The C(B)–H(i) center in c-boron nitride (charge -1, spin 1/2, about Cs symmetry, nucleus: B with 4 N at 1.54 to 1.57 Å, 2.43 Å from the atom with the most spin, mean of 2 alike) was studied in HSE06 (remark: this charge is never the stable one), where its quadrupole coupling eQVzz/h of ¹¹B equals -0.14 MHz, its net spin on the atom (in its Voronoi cell) equals 0.021 electrons, its net s spin on the atom (in its PAW sphere) equals 0.003 electrons and its net p spin on the atom (in its PAW sphere) equals 0.010 electrons.
the aqueous oxidation of the Si-H bond of SiF3-H by H2O2 with F⁻ (3 further explicit waters, etchant at 1 mol/L, its parts already together, multistep oxidation) was studied in ωB97M-V/SMD//B3LYP-D4 (remark: this method missed its lab check), where its electronic energy of the fourth transition state relative to the separated reactants (Si-F forms and H transfer) equals -34.7 kJ/mol, its electronic energy of the fourth intermediate relative to the separated reactants (adduct) equals -55.3 kJ/mol, its electronic energy of the fifth transition state relative to the separated reactants (H-O forms, Si-H breaks and O-O breaks) equals -16.1 kJ/mol and its electronic energy of the product complex relative to the separated reactants equals -544.7 kJ/mol.
a cluster of 5 Zn atoms on a MoTe2 monolayer (adsorption only, no surface reaction) was studied in r²SCAN+rVV10 (remark: this method missed its lab check), where its energy of the heaped or upright form less the flat-lying form equals 0.16 eV.
Within binary-encounter-Bethe (BEB) theory on G0W0 levels//ωB97X-D3(BJ), gaseous IrCl2Br2 (name: dibromodichloroiridium) (remark: not checked against measurements; a ground state's spin is unsure) is found to have a total electron-impact ionization cross section at 70 eV of 21.3 Å², a total electron-impact ionization cross section at 100 eV of 20.2 Å², a total electron-impact ionization cross section at 200 eV of 15.6 Å², a total electron-impact ionization cross section at 500 eV of 8.94 Å² and a total electron-impact ionization cross section at 1000 eV of 5.36 Å².
Within LAK on r²SCAN geometries, an O atom (bonded to 3 In; 3.27 Å from the defect) at an O vacancy (charge 0; the missing O was bonded to 3 In and 1 Ga; nearest metals Ga at 1.6 Å, In at 2.1 Å, In at 2.6 Å, In at 2.6 Å and Ga at 3.6 Å) in amorphous indium gallium oxide with an atomic In:Ga ratio of 1:1 (remark: such values missed their lab check; a learned potential made the glass) is found to have a quadrupole coupling C_Q of ¹⁷O of 3.96 MHz.
Within r2SCAN, a free-standing [100] nanowire (d = 1.29 nm) of Al3Ti (titanium trialuminide) [I4/mmm] (D022, Al24Ti8 per repeat unit (32 atoms), T = 300 K, conduction along the nanowire axis) (remark: not checked against measurements; magnetic here, unlike the bulk, perhaps spuriously) is found to have a ballistic conductance (Fermi level shifted by -0.2 eV) of 7.65 G₀, a ballistic conductance (Fermi level shifted by -0.1 eV) of 5.31 G₀, a ballistic conductance (Fermi level shifted by +0.1 eV) of 4.92 G₀ and a ballistic conductance (Fermi level shifted by +0.2 eV) of 4.12 G₀.
SiH2Cl2* ⟶ SiH2Cl* + Cl* on a 7.6 nm⁻² Si-precovered, Si-terminated IrSi(011) surface (b < a < c) (1.57 nm² of surface per periodic cell) was studied in harmonic transition-state theory on RPBE//rev-vdW-DF2 (remark: the reactant is unbound in this method, so this means little), where its log10 of the forward rate constant in s⁻¹ (200 °C) equals 5.4, its log10 of the forward rate constant in s⁻¹ (300 °C) equals 6.5 and its log10 of the forward rate constant in s⁻¹ (400 °C) equals 7.3.
Within PBEsol, the band of the antisymmetric C-H stretch of CH3 bonded to N (the highest in wavenumber of 3 such; 3 modes per cell) at the reacting site after the step Si-H* + Hf(NMe2)4 → Si-Hf(NMe2)3* + HNMe2 on 4H-SiC(0001), with one H on each top Si atom (1.0 nm² cell) (remark: not checked against measurements; the product may have lower forms) is found to have an infrared intensity (per cell, field normal to the surface) of 0.3 km/mol.
the aqueous reaction HCl + Si(OH)3(OIn(OH)2(H2O)) → Si(OH)4 + InCl(OH)2(H2O) (undissociated molecules at 1 mol/L in pure water, no explicit solvent) was studied in r²SCAN-D4/SMD//B3LYP-D4 (remark: checked against only a few measurements), where its Gibbs energy of reaction at 25 °C equals -77.4 kJ/mol.
solid Y(C17H29)2(BH4) (C17H29 has SMILES CC(C)(C)c1cc(C(C)(C)C)[c-](C(C)(C)C)c1) (hypothetical C2/c molecular crystal with 2 formula units in the primitive cell, packing taken from the Tm analog) was studied in r²SCAN+rVV10//rev-vdW-DF2 (remark: the same calculation in rev-vdW-DF2 missed its lab check on differences between like compounds), where its static sublimation energy (no vibrations) equals 165.1 kJ/mol and its sublimation enthalpy at 298 K (estimated as the static energy minus 2RT) equals 160.1 kJ/mol.
Interstitial N in RuO2 [P42/mnm] (most stable site, N takes a site of O and pushes that atom out, N next to 1 O, host O displaced off the lattice sites, N taken from NH3 with release of H2) was studied in RPBE on rescaled r²SCAN geometries (remark: not checked against measurements; run without spin, though r2SCAN would give the crystal moments), where its solution energy (without zero-point energy) equals 4.97 eV and its solution energy (with zero-point energy from r2SCAN) equals 4.57 eV.
Within r²SCAN on HSE06 geometries, the Li(C) defect in C (carbon) [Fd-3m] (charge +1, spin 1, about C3v symmetry, nucleus: C with 4 C at 1.53 to 1.55 Å, 2.33 Å from the atom with the most spin, mean of 6 alike) (remark: may be spin-contaminated) is found to have a net spin on the atom (in its Voronoi cell) of 0.044 electrons.
Within r²SCAN+rVV10, a lone Ag adatom on stepped Pd(111) at the B step (triangular microfacet) (remark: this method missed its lab check on metal adatoms; the slab's magnetism may be an artefact) is found to have an adsorption energy at the step's foot, from the free atom (negative if bound) of -3.392 eV.
the abstraction reaction Ta(CH3O)5 + F → Ta(CH3O)4(HCHO) + HF in the gas phase was studied in transition-state theory with Eckart tunneling on ωB97M-V//ωB97X-D3(BJ) (remark: not checked against measurements; in ωB97M-V at 300 °C it's limited by collisions, so only an upper bound; overstated, as the saddle lies below the reactants), where its log10 of the rate constant in cm³ molecule⁻¹ s⁻¹ (100 °C, high-pressure limit) equals -9.3, its log10 of the rate constant in cm³ molecule⁻¹ s⁻¹ (200 °C, high-pressure limit) equals -9.2, its log10 of the rate constant in cm³ molecule⁻¹ s⁻¹ (300 °C, high-pressure limit) equals -9.2 and its log10 of the rate constant in cm³ molecule⁻¹ s⁻¹ (400 °C, high-pressure limit) equals -9.2.
An O atom (bonded to 3 Ga; 2.99 Å from the defect) at an O vacancy (charge 0; the missing O was bonded to 3 Ga; nearest metals Ga at 1.5 Å, Ga at 1.5 Å, Ga at 2.0 Å, Ga at 3.2 Å and Zn at 3.3 Å) in amorphous gallium zinc oxide with an atomic Ga:Zn ratio of 5:1 was studied in LAK on r²SCAN geometries (remark: such values missed their lab check; a learned potential made the glass), where its quadrupole coupling C_Q of ¹⁷O equals 4.03 MHz.
Ag on Al's site in ScAl7N8 [Cm] (an ordered alloy, on the 2a site with 4 N neighbours at a mean 1.91 Å) was studied in r²SCAN with HSE06 band edges (remark: the carriers may be the host's own; a charge may not be stable), where its highest stable charge equals 2 e.